Calculations on Al₃BaZn (space group I4mm) with linear response in r2SCAN yield a r2SCAN electron-phonon coupling strength of 0.40.